First-principles data

formula  symmetry  case  expt.  theory  remark  effective mass of electrons [m_e]
NaZnAs  P6₃/mmc  -  -  DFT-HSE06  -  0.09
InTaO₄  Cmcm  -  -  TPSS  -  0.59
B₇As₃Sb₄  R3  -  -  DFT-HSE06  -  0.29
ordered Cs₀.₅K₀.₅HCl₂  I422  -  -  DFT-PBEsol  -  0.43
MgHg₂Pb₂Te₅  Imm2  -  -  AM05  doubtful  0.39
AuTaBr6  R-3  -  -  DFT-r2SCAN  -  0.80
AuTlCl4  C2/m  -  -  DFT-HSE06  -  0.88
SrAg₂C₂O₆  P3̄  -  -  r²SCAN+rVV10  -  0.65
Al₂Se₅  C2/m  at a pressure of 1.5 GPa  -  r²SCAN+D3(BJ)  -  0.27
Ca₂B₂SiO₇  P4̄2₁m  under uniaxial strain of -1% in the [100] direction  -  GLLB-SC  -  0.57
C₁₀H₄As₂S₂  P2₁/c  -  -  r²SCAN+D3(BJ)  -  2.32
ordered BaAl₀.₅Ga₀.₅SnH  P3m1  under uniaxial strain of +2.25% in the [0001] direction  -  DFT-PBEsol  -  0.07
BaHOBr  P6₃mc  -  -  DFT-PBEsol  -  0.36
C₆H₆N₄O₂  P1̄  at a pressure of 2 GPa  -  r²SCAN+D3(BJ)  -  2.38
ordered GeS₀.₅Se₀.₅  Pmn2₁  ε_biax = -0.8% in the (010) plane  -  DFT (LDA)  doubtful: it relaxed to a cell whose proportions differ from the given one's by over 8%  0.20
HfO₂  Pbcn  under uniaxial strain of +1.5% in the [001] direction  -  DFT-PBEsol  -  0.96
C3H3BrO2  Cmc21  at 3 GPa  -  PBEsol+D4  doubtful  2.27
B₂PAs  R3m  biaxially strained by +2.4% in the (101̄0) plane, cell otherwise fixed  -  DFT-HSE06  -  0.29
triclinic Mg₂V₂O₇  -  under uniaxial strain of +1% in the [010] direction  -  DFT-HSE06  doubtful  4.09
wurtzite GaP  P6₃mc  at a pressure of 6 GPa  GaP (F-43m) at ambient pressure: electron mass 0.35 m_e (298 K)  DFT-PBEsol  -  0.31
Al₄ZrTi₂O₁₂  R3̄  under uniaxial strain of +1.5% in the [112̄0] direction  -  DFT-r2SCAN  doubtful  2.71
Cu₂CoAlO₄  P3̄m1  -  -  DFT-PBEsol  -  1.26
C₄F₆  R3̄m  at a pressure of 3 GPa  -  HSE06+D3  doubtful  4.14
MgAuCl₃  R3̄  -  -  DFT-r2SCAN  doubtful: it relaxed to a cell whose proportions differ from the given one's by over 8%  0.52
Ba₂NbIrO₆  Fm3̄m  -  -  DFT-r2SCAN  doubtful  0.38
Ga2B3N5  Cm  +1.5% biaxial strain in the (010) plane, other dimensions held  -  DFT-r2SCAN  -  0.44
α-B  R-3m  -1.6% uniaxial strain along [11-20]  unstrained B (β-rhombohedral, R-3m): electron mass 4.5 m_e  HSE03  doubtful  0.61
Cd2Zn3Se3Te2  Cm  on the lattice of Mg2Zn3Se3Te2  -  DFT-PBEsol  -  0.07
InSe  C2/m  biaxially strained by -1.5% in the (100) plane, cell otherwise fixed  unstrained InSe (phase not stated): electron mass 0.143 m_e  TASK  -  0.27
MgLu₂SiO₆  R3̄  -  -  DFT-HSE06  -  0.40
Ba₄Al₆O₁₂S  I4̄3m  -  -  DFT-r2SCAN  -  0.43
half-Heusler TiPtGe  F-43m  -  -  optB88-vdW  -  0.56